First-principles data

the gas-phase insertion SiCl4 + SiF2 → SiCl3SiClF2 by r2SCAN-D4//ωB97X-D3(BJ) => enthalpy of reaction at 298 K -154.1 kJ/mol
gaseous Rh(Me-amd)(CO), name: carbonyl(N,N'-dimethylacetamidinato)rhodium by PBE0-D3(BJ)//ωB97X-D3(BJ) (remark: not checked against measurements) => ionisation energy (vertical) 7.08 eV, adiabatic IE 6.78 eV, vertical electron affinity 0.63 eV, adiabatic electron affinity 1.11 eV
SiO2 on Si(001) under 1.5% biaxial tension, model's 68 O atoms bonded to two Si in the amorphous SiO2 in a stack by PBEsol on HSE06 geometries (remark: atoms' shifts narrowly missed their lab check; one small model of the interface) => mean initial-state O 1s BE shift vs. the mean line inside the a-SiO2 0.05 eV, minimum O 1s binding-energy shift in the initial-state approximation, referenced to the mean line inside the amorphous SiO2 layer -0.25 eV, O 1s ΔBE_max (initial state, vs. a-SiO2 interior mean) 0.36 eV
hydroxylated m-ZrO2(-111) with 4.5 bridging OH/nm², H2 adsorbed on a full inhibitor layer of (dimethylamino)trimethylsilane (bound by SiMe3(NMe2) + H* → SiC3H9* + C2H7N; 3.0 per nm²), 10 Pa gas pressure, 1.33 nm² cell by transition-state theory on optB88-vdW//r2SCAN+rVV10 (remark: r2SCAN+rVV10 missed its lab check on layers' densities and losses) => log10 of the equilibrium site occupancy (fraction of sites) by the intact molecule at 250 °C, neglecting reactions -5.9